First-principles data

formula	symmetry	system	theory	remark	eQV_zz/h for ⁶¹Ni [MHz]
anatase TiO2	I41/amd	Ni on Ti's site, charge +1, spin 1/2, about Cs symmetry, nucleus: Ni with 6 O at 1.84 to 1.88 Å, part of the defect, 1.84 Å from the atom with the most spin	PBEsol on HSE06 geometries	not checked against measurements; a lower, rearranged state exists	-14.3
c-boron nitride	-	nickel substitutional on boron, charge +1, spin 1, about Cs symmetry, nucleus: Ni with 4 N at 1.77 Å, part of the defect and with the most spin	DD-PBE0 on HSE06 geometries	not checked against measurements	51.6